PBEsol gives the (010) surface of ZrTiPt₂Si₂ (space group No. 26) (film 22.3 angstroms in thickness) a theoretical electronic band gap of 0.00 eV. LDA predicts that a substitutional Co dopant in hexagonal-diamond germanium (sublattice concentration 1/48) (remark: doubtful: it includes the strain energy of another functional's geometry) has a substitutional energy of 1.29 eV.